First-principles data

amorphous In-Ga-Zn oxide (In:Ga:Zn = 3:2:1), In atom (with a share of the trapped electrons; neighbours O at 2.19, 2.20, 2.25, 2.33 and 2.50 Å; nearest metal In at 2.95 Å; 2.49 Å from the defect) at an O vacancy holding one H (charge -1; as H on metal; the missing O was bonded to 1 In, 1 Ga and 1 Zn; nearest metals In at 1.9 Å, Ga at 2.0 Å, Zn at 2.4 Å, In at 2.5 Å and Ga at 3.0 Å) by r²SCAN (remark: such values missed their lab check, which had only other elements; a learned potential made the glass; it may ionize in a larger cell; metals trap two of the electrons, and in HSE06 such forms are almost never as stable as charge +1; includes a lasting rearrangement of the glass) → quadrupole coupling C_Q of ¹¹⁵In 163 MHz, field-gradient asymmetry η 0.79
nickel in No. 225, open [11-2] step on the (111) surface, unreconstructed, one layer high, from the vicinal (354) surface with terraces 9.8 Å wide by PBEsol (remark: the same calculation in r2SCAN+rVV10 missed its lab check) → step formation energy per period 854 meV, step formation energy per length 201.4 meV/Å